First-principles data

According to ωB97M-V//ωB97X-D3(BJ), gaseous AlHMe (name: hydrido(methyl)aluminium) has an adiabatic ionisation energy of 6.45 eV.
At the CCSD(T)//ωB97X-D3(BJ) level, gaseous GaCl2(NMe2) (name: dichloro(dimethylamido)gallium) (remark: not checked against measurements) shows an adiabatic ionisation energy of 8.50 eV, an EA_adiab of 1.12 eV and an anion vertical detachment energy of 2.25 eV.
According to ωB97M-V//ωB97X-D3(BJ), gaseous ZrF3(PMe3) (name: trifluoro(trimethylphosphine)zirconium) (remark: not checked against measurements) has an adiabatic ionisation energy of 5.50 eV.
According to r2SCAN-D4//ωB97X-D3(BJ), gaseous CuCl (name: copper monochloride) (remark: not checked against measurements) has an adiabatic ionisation energy of 9.83 eV, an EA (vertical) of 1.55 eV, an EA_adiab of 1.56 eV and an anion vertical detachment energy of 1.73 eV.
At the PBE0-D3(BJ)//ωB97X-D3(BJ) level, gaseous BiMe3 (name: trimethylbismuth) shows an adiabatic ionisation energy of 7.89 eV.
According to r2SCAN-D4//ωB97X-D3(BJ), gaseous WOCl4(AsH3) (name: (arsine)tetrachlorooxotungsten) (remark: not checked against measurements; DFT may falsely share the charge between the ion's pieces) has an adiabatic IP (cation fragments into a weakly bound complex) of 9.01 eV.
According to PBE0-D3(BJ)//ωB97X-D3(BJ), gaseous GaH2(NiPr2) (name: (diisopropylamido)dihydridogallium) (remark: not checked against measurements) has an adiabatic ionisation energy of 7.27 eV.
At the ωB97M-V//ωB97X-D3(BJ) level, gaseous SeMe2 (name: dimethylselenium) (remark: not checked against measurements) shows an adiabatic ionisation energy of 8.22 eV.
According to ωB97M-V//ωB97X-D3(BJ), gaseous Si(CH2SiMe3)(OMe)2 (name: dimethoxo(trimethylsilylmethyl)silicon) (remark: not checked against measurements) has an adiabatic ionisation energy of 5.42 eV.
At the B2GP-PLYP-D3(BJ)//ωB97X-D3(BJ) level, gaseous Mo(NMe2)2 (name: bis(dimethylamido)molybdenum) (remark: not checked against measurements) shows an adiabatic ionisation energy of 5.68 eV.
At the CCSD(T)//ωB97X-D3(BJ) level, gaseous Ir(C2H4)2 (name: bis(ethylene)iridium) (remark: not checked against measurements; a ground state's spin is unsure; the ion may have a lower form) shows an adiabatic ionisation energy of 7.43 eV.
According to B2GP-PLYP-D3(BJ)//ωB97X-D3(BJ), gaseous NiOCl (name: chlorooxonickel) (remark: not checked against measurements; lacks the spin-orbit correction) has an AIE (cation rearranges) of 9.98 eV.
According to CCSD(T)//ωB97X-D3(BJ), gaseous CFBr3 (name: tribromofluoromethane) (remark: not checked against measurements) has an AIE (cation rearranges) of 10.39 eV, an EA (vertical) of 0.32 eV, an EA_adiab of 1.33 eV and an anion vertical detachment energy of 2.69 eV.
According to B2GP-PLYP-D3(BJ)//ωB97X-D3(BJ), gaseous CF3O (name: trifluoromethoxy radical) (remark: not checked against measurements; DFT may falsely share the charge between the ion's pieces) has an adiabatic ionization energy (the cation is much stretched) of 12.75 eV.
At the B2GP-PLYP-D3(BJ)//ωB97X-D3(BJ) level, gaseous SnF2(NH2) (name: amidodifluorotin) (remark: not checked against measurements; a structure keeps a stray imaginary mode) shows an adiabatic ionisation energy of 8.81 eV.
According to PBE0-D3(BJ)//ωB97X-D3(BJ), gaseous CrO(OH) (name: hydroxooxochromium) (remark: not checked against measurements) has an adiabatic ionisation energy of 8.77 eV, an EA (vertical) of 0.64 eV and an EA_adiab of 1.18 eV.
At the ωB97M-V//ωB97X-D3(BJ) level, gaseous CH3NC(CH3)CHC(CH3)NCH2 (remark: not checked against measurements) shows an adiabatic ionisation energy of 7.43 eV.
According to r2SCAN-D4//ωB97X-D3(BJ), gaseous Ga(tBu) (name: (tert-butyl)gallium) (remark: not checked against measurements) has an adiabatic ionisation energy of 6.64 eV.
According to PBE0-D3(BJ)//ωB97X-D3(BJ), gaseous FeCp(OH) (name: (cyclopentadienyl)(hydroxo)iron) (remark: not checked against measurements; a ground state's spin is unsure) has an adiabatic ionisation energy of 7.82 eV.
According to PBE0-D3(BJ)//ωB97X-D3(BJ), gaseous MnI(CO)4 (name: tetracarbonyliodomanganese) (remark: not checked against measurements; a ground state's spin is unsure) has an adiabatic ionisation energy of 7.99 eV.
According to PBE0-D3(BJ)//ωB97X-D3(BJ), gaseous Os(OH) (name: hydroxoosmium) (remark: not checked against measurements) has an adiabatic ionisation energy of 8.25 eV, an EA (vertical) of 0.90 eV, an EA_adiab of 1.07 eV and an anion vertical detachment energy of 1.44 eV.
At the r2SCAN-D4//ωB97X-D3(BJ) level, gaseous InCl(OEt) (name: chloro(ethoxo)indium) (remark: not checked against measurements; the ion is at best metastable) shows an adiabatic ionisation energy of 7.63 eV.
According to B2GP-PLYP-D3(BJ)//ωB97X-D3(BJ), gaseous SeO2 (name: selenium dioxide) (remark: not checked against measurements) has an adiabatic ionisation energy of 11.82 eV, an EA (vertical) of 1.49 eV and an anion vertical detachment energy of 1.86 eV.
At the r2SCAN-D4//ωB97X-D3(BJ) level, gaseous NbH2 (name: niobium dihydride) (remark: not checked against measurements) shows an AIE (cation rearranges) of 7.18 eV, an EA (vertical) of 1.04 eV, an EA_adiab of 1.11 eV and an anion vertical detachment energy of 1.17 eV.